[B1WC] Cd4Zn2SeS3Te2 (C2, no. 5): computed band-gap energy = 1.31 eV
[DFT-LDA] PtAg2Zn3 (P4/mmm, no. 123): computed band-gap energy = 0.00 eV